Simulation summary

## GdRh$_{4}$B (P6/mmm)
r2SCAN results
theoretical density: 10.62 g cm⁻³
formation energy with respect to competing phases: 106 meV per atom
cohesive energy: 5.88 eV atom⁻¹
DOS at the Fermi level: 0.87 per eV per atom

## Ba$_{2}$Fe$_{2}$O$_{5}$ (dibarium ferrite) (C2/m)
r²SCAN+U results
magnetic moment: 0.0 μ_B/atom